DFT-PBEsol run on ordered CdS0.25Se0.75 (#8), Te substitutional on Se (site 1 of 3), 1 out of 12 finished: theoretical width of the largest electronic gap close to EF = 0.493 eV, theoretical electronic gap between occupied and empty levels = 0.493 eV
DFT (LDA) run on Mg2CdHg2S5 (I-4m2) finished: heat of formation = -0.83 eV/atom
PET-MAD-S 1.6 (machine-learned potential) run on CsScCl3 (Pm-3m) finished: heat of formation = -2.24 eV/atom
DFT-PBEsol run on VTaC2 (110) (#123), film thickness 10.8 Å finished: γ_surf = 1.66 J m⁻²
vdW-DF-cx run on α-molybdenum disilicide (#139) finished: theoretical electronic band gap = 0.00 eV
DFT (LDA) run on NbMoCr2N2 (P4mm), (110) surface, 8.5 Å film (remark: doubtful: it includes the strain energy of another functional's geometry) finished: γ_surf = 2.43 J m⁻²
rigid-ion Morse (force field) run on GeTiO4 (Pmmm) finished: bulk elastic modulus = 253 GPa
WC run on Heusler LiPd2Ge (110), film thickness 10.6 Å finished: work function Φ = 4.20 eV
DFT-PBEsol run on CsReN2F2 (#15) finished: a-axis length = 9.231 angstrom, b lattice parameter = 7.979 angstrom, c-axis lattice parameter = 6.511 angstrom, calculated density = 5.687 g/cm^3, average distance from each atom to its closest neighbor = 2.013 angstrom, β (conventional cell) = 110.3 °
PBEsol+D3 run on Al3GaPBi2Sb (Cm) (remark: doubtful: it includes the strain energy of another functional's geometry) finished: heat of formation = -0.07 eV/atom
PBE+D3 run on Mg2ClBr3 (P2/m), sheet, 1 layer finished: theoretical minimum direct band gap = 4.981 eV
DFT (LDA) run on MgAg (110) (#221), film thickness 9.1 Å finished: work function Φ = 4.13 eV